First-principles data

Compound & Symmetry & Case & Theory & Remark & Result \\
\hline
Ni3Li & I4/mmm & - & PBEsol & - & density of states within about 0.2 eV of the Fermi level 1.026 states/eV per atom; spin polarisation near the Fermi level -51.58 %; largest spin moment on one atom 0.510 μB; magnetocrystalline anisotropy (positive for an easy axis) 0.000 meV/atom; magnetocrystalline anisotropy per volume (positive for an easy axis) 0.006 MJ/m³; orbital moment of the most magnetic element 0.036 μB \\
Au$_{2}$Bi$_{2}$SbSn & No. 8 & - & HISS+SOC & doubtful: the k-mesh, or the interpolation on it, may be too coarse & density of states within about 0.2 eV of the Fermi level 0.284 states/eV per atom \\
CaLa$_{2}$Mg$_{3}$Ni$_{4}$ & No. 21 & - & HISS & - & density of states within about 0.2 eV of the Fermi level 0.503 states/eV per atom \\
Cu$_{2}$Pt$_{3}$Zn$_{3}$ & No. 71 & - & r2SCAN & - & density of states within about 0.2 eV of the Fermi level 0.227 states/eV per atom \\
AsLaPdRhSb & No. 129 & -3% equibiaxial strain in (001) & r2SCAN & doubtful & density of states within about 0.2 eV of the Fermi level 0.397 states/eV per atom; energy relative to the unstrained cell 21.80 meV/atom \\
Zr2TiSe3Te3 & P3m1 & - & MS-PBEl & - & density of states within about 0.2 eV of the Fermi level 0.263 states/eV per atom \\
C$_{2}$In$_{4}$SnTe & No. 187 & - & WC & - & density of states within about 0.2 eV of the Fermi level 0.363 states/eV per atom \\
Ag$_{2}$Si$_{2}$Zn & No. 12 & - & LDA & - & density of states within about 0.2 eV of the Fermi level 0.316 states/eV per atom; shear modulus (Hill average) 29.60 GPa; Young's modulus (Hill average) 81.48 GPa; Poisson's ratio (Hill average) 0.376; longitudinal speed of sound in a polycrystal 4.757 km/s; transverse speed of sound in a polycrystal 2.120 km/s \\